[r2SCAN] Ba3Ti2MnO9 in P-3m1, neutral Ba vacancy (site 1 of 2), 45-atom cell (remark: doubtful): total spin magnetic moment of the cell = 7.004 μB
[r2SCAN] LaCoH6 in R-3m, Ba-for-La substitution, 1 in 4: total spin magnetic moment of the cell = 1 μB, largest local spin magnetic moment μ_spin = 0.302 μB
[MS-B86bl] Ge5Si5C2 in P3m1, neutral Si vacancy (next to 3 C and 1 Ge), 36-atom cell (remark: doubtful: the moment doesn't fit the electron count, so bands are partly filled on this k-mesh): total spin magnetic moment of the cell = 1.25 μB, largest local spin magnetic moment μ_spin = 0.173 μB
[r²SCAN+D3(BJ)] Sc2H2ClBr3 in P3m1, S substituting for Br (site 3 of 3), 1 in 12 (remark: doubtful: the moment doesn't fit the electron count, so bands are partly filled on this k-mesh): total spin magnetic moment of the cell = 0.556 μB, largest local spin magnetic moment μ_spin = 0.190 μB
[PBEsol+SOC] zincblende MgSe in F-43m, Rh-for-Mg substitution, 1 in 27: total spin magnetic moment of the cell = 2.992 μB, largest local spin magnetic moment μ_spin = 1.620 μB, magnitude of the largest atomic orbital magnetic moment = 0.238 μB
[r²SCAN+D3(BJ)-ATM] K4Ru2OCl10 in I4/mmm, Se-for-Cl substitution (1-fold site), 1 in 20: total spin magnetic moment of the cell = 1 μB, largest local spin magnetic moment μ_spin = 0.896 μB
[r²SCAN+rVV10] CuPbAsO4 in P-1, neutral Cu-on-Pb antisite, 28-atom cell: total spin magnetic moment of the cell = 1 μB, largest local spin magnetic moment μ_spin = 0.503 μB
[PBEsol+SOC] BaCe2ZnS5 in I4/mcm, P-for-S substitution (4-fold site), 1 in 20 (remark: doubtful: the moment doesn't fit the electron count, so bands are partly filled on this k-mesh): total spin magnetic moment of the cell = 6.636 μB, largest local spin magnetic moment μ_spin = 0.829 μB, magnitude of the largest atomic orbital magnetic moment = 0.753 μB